Computed values

SnS grown in a hydrogen ambient (10^−2.5 bar, 685 °C, anion share 1) with Na at a doping level of 10^18 cm⁻³ and given a post-growth anneal at 275 °C by our DFT code (r2SCAN) (remark: hydrogen from H2 or its compound with the anion, whichever gives it the lower chemical potential) => log10 of the holes per cm³ 20.39, acceptor level 0.00141 eV, log10 of the compensating charge per cm³ 14.92, supersaturation -0.651 eV
AlSb:Mg (50% GaSb, [Mg] = 10^16.6 cm⁻³, growth temperature 700 °C, anion share 0.5) by VASP (PBEsol with hybrid band edges) => log10 of the holes per cm³ 16.60, log10 of the solubility per cm³ 19.14, supersaturation -0.786 eV
GaP, doped with 10^19.45 cm⁻³ Zn, grown at 845 °C with anion share 0.75 and 10^0 bar of hydrogen, annealed at 550 °C by our DFT code (r2SCAN) => log10 of the holes per cm³ 19.45, acceptor level 0.0431 eV, supersaturation -0.171 eV
Na-doped SnSe (10^18.8 cm⁻³) grown at 400 °C with an anion share of 1 by HSE (33% exact exchange) defect energies in mass action => log10 of the holes per cm³ 18.88, log10 of the compensating charge per cm³ 13.59, supersaturation -0.111 eV
gallium-doped germanium with a dopant concentration of 10^18.8 cm⁻³, grown at 900 °C under a hydrogen partial pressure of 10^−2.5 bar by VASP (PBEsol) => log10 of the holes per cm³ 18.99, acceptor level 0.00790 eV, supersaturation -1.10 eV
BAs grown in a hydrogen ambient (10^−2 bar, 900 °C, anion share 0.2) with Be at a doping level of 10^19.2 cm⁻³ and given a post-growth anneal at 900 °C by HSE06 (33% exact exchange in cubic BN) defect energies in mass action => log10 of the holes per cm³ 19.20, log10 of the solubility per cm³ 19.06, supersaturation 0.0679 eV
Si, doped with 10^16.1 cm⁻³ B, grown at 610 °C with 10^0 bar of hydrogen by our DFT code (r2SCAN) => log10 of the holes per cm³ 16.10, acceptor level 0.0274 eV, supersaturation -0.524 eV
MoS2, doped with 10^20.7 cm⁻³ Nb, grown at 1100 °C with anion share 1 by VASP (PBEsol) => log10 of the holes per cm³ 20.70, log10 of the solubility per cm³ 20.89, supersaturation -0.151 eV